DFT results

- Mg1 O4 W1 (P1̄, triclinic): r²SCAN formation enthalpy -2.62 eV per atom [expt.: Mg1 O4 W1 (monoclinic, P2/c): formation enthalpy = -2.6185 eV/atom (298.15 K)]
- H1 Tc1 Ti1 (P4/mmm, tetragonal): r²SCAN volume 10.9 Å³ per atom
- Bi2ZnTiO6 (I4mm): r²SCAN density 7.82 g/cm3, formation energy ΔE_cp relative to the most competing phases 50 meV atom⁻¹, energy of cohesion 4.72 eV per atom
- RbKAgPS4 (I-4): r²SCAN formation enthalpy -0.87 eV per atom
- Cs1 Hg1 Sb1 (P6̄m2, hexagonal): HSE06 calculated band-gap energy 0.00 eV
- Br1 O1 Sc1 (Cmcm, orthorhombic): the Bethe-Salpeter equation (on r²SCAN's bands) BSE binding energy of the lowest singlet exciton 0.878 eV, E(first bright exciton) − E(S_1) 2 meV, energy of the first non-dark singlet exciton relative to the lowest singlet 2 meV, total oscillator strength of the lowest bright exciton 2.34 per nm³, first bright exciton's oscillator strength in its most strongly absorbed polarisation 7.0 per nm³, E(S_1) − E(T_1) 93.3 meV
- AuICl2 (C2221): PET-MAD, harmonic (on a structure that the potential relaxed and DFT didn't) lowest Γ-point optical phonon frequency from a machine-learned potential (negative if imaginary) 13 cm-1, maximum phonon frequency at Γ from a machine-learned interatomic potential (no NAC) 342 cm-1, lowest phonon frequency at cell-doubling wavevectors from a machine-learning potential (negative if imaginary) -14 cm-1, MLIP minimum phonon frequency ω_min (negative if imaginary, otherwise 0) -14 cm-1, phonon ω_max (MLIP) 344 cm-1
- Ca2 S4 Sn1 (Cmmm, orthorhombic): HSE06 calculated smallest direct band-gap energy E_g,dir 2.06 eV
- CsZr2(PO4)3 (R-3c): r²SCAN r2SCAN high-frequency relative permittivity 2.99
- Au1 In1 Na2 (F4̄3m, cubic): r²SCAN lowest plasma energy ħω_p over all polarisations 6.03 eV, solar absorption efficiency of a flat surface 31 %, quasi-static Q_LSPR (−ε_1/ε_2) at 633 nm 1.94, reflectance at 633 nm 77 %, T_vis (daylight, 10 nm thick film) 61 %, reflectance difference between polarizations at 633 nm 0 points
- B2 Mg2 Rh5 Si1 (P4/mbm, tetragonal): r²SCAN volume 12.4 Å³ per atom
- Pb1 S2 Zr1 (P6₃/mmc, hexagonal): PBEsol volume 23.9 Å³ per atom